Compound; Space group; System; Theory; Largest atomic magnetic moment from r²SCAN+U+V [μ_B]
CrInO3; No. 161; element: Cr; r2SCAN+U+V (U and V by linear response); 2.51